Calculated properties

Within r²SCAN, HoV₆Sn₆(101̄1) (P6/mmm, #191) (2 Sn termination above 3 V) is found to have an electron work function of 4.41 eV.